DFT results

BaLa2Se3 (No. 164), (10-10)-oriented surface, 15.0-Å-thick slab | r2SCAN+rVV10 | DOS within ~0.2 eV of E_F: 0.577 states/eV per atom
FeCo4Pt (No. 191), (10-10)-oriented surface, 13.8-Å-thick slab | r2SCAN meta-GGA | DOS within ~0.2 eV of E_F: 0.712 states/eV per atom | spin polarization ratio near the Fermi energy: -67.47 % | largest local magnetic moment (spin contribution): 3.098 μB
Ba2AuCu (No. 38), (110)-oriented surface, 9.7-Å-thick slab | HSE06 hybrid DFT | DOS within ~0.2 eV of E_F: 0.627 states/eV per atom
AuSn3Sb (No. 14), (010)-oriented surface, 8.9-Å-thick slab | r2SCAN meta-GGA | DOS within ~0.2 eV of E_F: 0.390 states/eV per atom
YNi2Ge, (10-10) film, about 10 Å thick (on the ordered crystal's own axes) | r2SCAN meta-GGA | DOS within ~0.2 eV of E_F: 0.622 states/eV per atom
IrPt (No. 129), (100)-oriented surface, 8.2-Å-thick slab | r2SCAN+SOC | DOS within ~0.2 eV of E_F: 1.309 states/eV per atom
Fe3SnGe (No. 166), (10-11)-oriented surface, 4.2-Å-thick slab | r2SCAN meta-GGA | DOS within ~0.2 eV of E_F: 0.544 states/eV per atom | spin polarization ratio near the Fermi energy: -28.86 % | largest local magnetic moment (spin contribution): 2.996 μB
CrV2MoN4 (No. 156) | HSE06 hybrid DFT | DOS within ~0.2 eV of E_F: 0.323 states/eV per atom
Nb5W4Al (No. 123), (101)-oriented surface, 12.7-Å-thick slab | BEEF-vdW | DOS within ~0.2 eV of E_F: 0.868 states/eV per atom
Ti3Ru (No. 225), (110)-oriented surface, 11.0-Å-thick slab | BLYP | DOS within ~0.2 eV of E_F: 1.694 states/eV per atom | spin polarization ratio near the Fermi energy: -4.67 % | largest local magnetic moment (spin contribution): 0.764 μB
RhPt2Bi4, (001) film, about 12 Å thick (on the ordered crystal's own axes) | MGGAC | DOS within ~0.2 eV of E_F: 0.564 states/eV per atom
MoIr2 (No. 63), (001)-oriented surface, 10.9-Å-thick slab | HSE06 hybrid DFT | DOS within ~0.2 eV of E_F: 0.694 states/eV per atom
Mg2Sc2Ir4B (No. 139), (101)-oriented surface, 18.7-Å-thick slab | HSE06 hybrid DFT | DOS within ~0.2 eV of E_F: 0.179 states/eV per atom
YMn2PN (No. 63) | PBEsol+SOC | DOS within ~0.2 eV of E_F: 0.872 states/eV per atom | largest local magnetic moment (spin contribution): 1.620 μB | largest orbital moment magnitude on any atom: 0.016 μB
Ag9Cu (No. 83), (110)-oriented surface, 4.5-Å-thick slab | r2SCAN meta-GGA (remark: doubtful: the k-mesh, or the interpolation on it, may be too coarse) | DOS within ~0.2 eV of E_F: 0.232 states/eV per atom
Ti2Ni2GeSi (No. 26), (010)-oriented surface, 14.0-Å-thick slab | HSE06 hybrid DFT | DOS within ~0.2 eV of E_F: 0.349 states/eV per atom